| Crystal | Space group | Functional | Result |
|---|---|---|---|
| NaLiZn2Cl6 | C2/c | r²SCAN+rVV10 | Li quadrupolar coupling constant C_Q (absolute value) 0.090 MHz; maximum lithium nuclear quadrupole resonance (NQR) frequency 0.045 MHz; zz component of the Zn electric-field-gradient tensor in its principal axis system -3.07 ×10²¹ V/m²; η_Q(Zn) 0.71; Zn quadrupolar coupling constant C_Q (absolute value) 9.06 MHz; maximum zinc nuclear quadrupole resonance (NQR) frequency 2.52 MHz |
| tetragonal LiNbPt₆ | P4/mmm | r2SCAN meta-GGA | Nb quadrupolar coupling constant C_Q (absolute value) 3.91 MHz; maximum niobium nuclear quadrupole resonance (NQR) frequency 0.651 MHz |
| tetragonal Lu₂Au₂In | P4/mbm | r2SCAN meta-GGA | In quadrupolar coupling constant C_Q (absolute value) 134 MHz; maximum indium nuclear quadrupole resonance (NQR) frequency 22.4 MHz |
| orthorhombic C₈H₉BrO₂ | Pnma | r²SCAN+rVV10 | Br quadrupolar coupling constant C_Q (absolute value) 545 MHz; maximum bromine nuclear quadrupole resonance (NQR) frequency 273 MHz |